Simulation summary

Mo (space group Im3̄m), unsupported 0.46-nm-thick nanosheet with (111) faces, made, 5-atomic-layer-thick film | PBEsol + non-self-consistent spin-orbit coupling on rescaled r2SCAN geometries | density of states at the Fermi level 0.716 states/(eV atom)